We ran r²SCAN+rVV10 on ordered Mg0.25Zn0.75Te (11-20) (P3m1) (10.8 Å thick film) (remark: doubtful: it includes the strain energy of another functional's geometry) and found that its γ_surf is 0.38 J/m2.
When a neutral Se self-interstitial (Se_{i}) in SnSSe (R3m) (24-atom host supercell, chemical potentials taken from the elemental phases) is calculated with r²SCAN, the defect formation energy is 1.88 eV.
When ordered Ta0.5Nb0.5WMo2 (P2/m) is calculated with r²SCAN, the bulk modulus K is 263 GPa.
When I incorporated on the Te sublattice (ITe) (site 3 of 6) in ordered Cd0.25Zn0.75S0.25Te0.75 (Pm) (1 of 12 replaced) is calculated with GGA-PBEsol, the substitutional energy is 0.79 eV.
When Mg2AgInSe4 (I-42m) is calculated with GGA-PBEsol, the hole eff. mass (directional harmonic avg.) is 0.325 mₑ, the shear modulus (VRH average) is 14.20 GPa, the isotropic Young's modulus in the Voigt–Reuss–Hill (VRH) scheme is 38.95 GPa, the elastic constant C11 is 62.56 GPa, the elastic constant C12 is 46.31 GPa and the elastic constant C13 is 44.34 GPa.
When MnPtS2O8 (C2/m) is calculated with GGA-PBEsol (remark: doubtful), the electron effective mass m* is 2.79 mₑ.
When YCu3Ga2 (10-10) (P63/mmc) (10.6 Å thick film) is calculated with r²SCAN+rVV10, the work function φ is 4.44 eV.
We ran HSE on a neutral H interstitial defect (H_{i}) in La6IrP2Se3 (P-1) (36 atoms/cell) and found that its DOS near E_F (about ±0.4 eV) is 0.402 states/eV per atom.
When Ge substituting for P (site 4 of 5) in B6P5Sb (Cm) (1 in 10) is calculated with r²SCAN, the substitutional energy is 1.89 eV.
When a neutral Fe-on-Ta antisite defect (FeTa) in TaFe (Pm-3m) (supercell of 32 atoms, under tantalum-rich conditions) is calculated with MACE-MPA-0 (machine-learned potential), the defect formation energy is 0.56 eV.
We ran r²SCAN on Cu incorporated on the Pt sublattice (CuPt) in La3IrPt (C2/m) (1 of 6 replaced) and found that its DOS near E_F (about ±0.4 eV) is 0.761 states/eV per atom.
We ran optPBE-vdW on a neutral vacancy on the Zr sublattice (VZr) (site 1 of 3) in Zr5Cu3 (P4/mmm) (supercell of 32 atoms, under zirconium-rich conditions) (remark: doubtful: it includes the strain energy of another functional's geometry) and found that its defect formation energy is 1.80 eV.
When P incorporated on the As sublattice (PAs) in CaTaAs2 (R-3m) (1 of 14 replaced) is calculated with HSE (remark: doubtful: it includes the strain energy of another functional's geometry), the substitutional energy is -0.43 eV.
We ran HSE on Al2Ga3N3As2 (C2) and found that its computed bandgap is 1.91 eV.
When MgAuIn (P-62m) is calculated with SCAN+rVV10, the DOS near E_F (about ±0.4 eV) is 0.299 states/eV per atom.
When Fe2IrAl3 (101) (P4/mmm) (11.0 Å thick film) is calculated with GGA-PBEsol, the nearest-neighbor distance averaged over all atoms is 2.453 Å, the vertical distance between the film's topmost and bottommost nuclei is 10.06 Å and the shortest interatomic distance is 2.391 Å.